DFT results

We ran MACE-MPA-0 (machine-learned potential) on Co5Al5Ga (Imm2) and found that its average volume per atom is 12.4 Å3/atom.
When the (111) face of Ti2Co6B (Fm-3m) (film thickness 12.5 Å) is calculated with GGA-PBEsol, the E_surf is 2.99 J m⁻².
We ran HSE on the (100) face of Zr2TaGe2 (P4/mbm) (film thickness 6.9 Å) and found that its DOS within ~0.2 eV of E_F is 0.624 states/eV per atom.
We ran GGA-PBEsol on Nb3Ni5Sb5 (C2) and found that its isotropic aggregate V_S is 2.813 km/s and its Debye temperature from elastic constants is 348.8 K.
We ran r²SCAN on the (010) face of PdNiSn (P21/m) (film thickness 9.4 Å) and found that its DOS within ~0.2 eV of E_F is 0.545 states/eV per atom.
When a (110)-oriented film of VFeGa (thickness of about 10 Å, with substitution of the outermost Ga by Zn) is calculated with r²SCAN (remark: doubtful), the DOS within ~0.2 eV of E_F is 0.637 states/eV per atom, the spin polarization near E_F is -6.15 % and the highest spin moment of any atom is 2.438 Bohr magnetons.
When Si replacing Ga in In2GaAs2Sb (P-3m1) (1 of 4 replaced) is calculated with HSE, the substitution energy E_sub is 0.61 eV.
When the (100) face of YCuSb2 (P4/nmm) (film thickness 6.4 Å) is calculated with GGA-PBEsol, the work function φ is 4.22 eV.
When the (001) face of AuAlS2 (C2/c) (film thickness 14.6 Å) is calculated with mTASK, the ionisation energy is 5.60 eV.
We ran optB88-vdW on Li replacing Pd in BaPdAg2Ga4 (R-3m) (1 of 4 replaced) (remark: doubtful: it includes the strain energy of another functional's geometry) and found that its substitution energy E_sub is 0.31 eV.
We ran r²SCAN on Pb substituting for Sc in NiAs-type ScTe (P63/mmc) (1 in 24) and found that its length of lattice vector a is 4.177 angstrom, its lattice constant c is 6.916 angstrom, its average nearest-neighbor distance at the 6-coordinate dopant site is 3.122 angstrom and its change in cell volume per atom is 1.660 %.
When Ni substituting for Ag (8-fold site) in Mg5Ag4Cu (P4/mmm) (1 in 16) is calculated with GGA-PBEsol (remark: doubtful), the substitution energy E_sub is 0.47 eV.
We ran HSE on a neutral Pt-on-In antisite (4-fold site) in ScPtIn2 (C2/m) (32-atom cell) and found that its DOS within ~0.4 eV of E_F is 0.435 states/eV per atom.
When Ta substituting for Li (site 2 of 2) in hexagonal LiO (P63/mmc) (1 in 16) is calculated with SCAN+rVV10 (remark: doubtful), the net spin magnetization integrated over the cell is 2 Bohr magnetons.
When a neutral N-site vacancy (next to 2 Ti and 4 Zr) in Zr2Ti2VN5 (I4mm) (50-atom host supercell, chemical potentials taken from the elemental phases) is calculated with GGA-PBEsol, the E_f is 2.82 eV.
When the (100) face of Ag2Al (C2/m) (film thickness 4.9 Å) is calculated with r²SCAN, the average distance from each atom to its closest neighbor is 2.575 angstrom, the extent of the slab's atomic coordinates along the surface normal is 3.473 angstrom and the minimum nearest-neighbour distance is 2.564 angstrom.